- double perovskite barium nickel tungstate: PBEsol0 magnetization M 0.20 Bohr magnetons per atom
- TiAu$_{2}$, (001) thin film, ~13 Å thick: r2SCAN (remark: doubtful) magnetization M 0.33 Bohr magnetons per atom
- tetragonal iron(II) telluride, 2D sheet, layer number N = 1: optB88-vdW magnetization M 0.96 Bohr magnetons per atom
- FeCo$_{2}$ (P$\bar{3}$m1, No. 164): PW91 magnetization M 1.94 Bohr magnetons per atom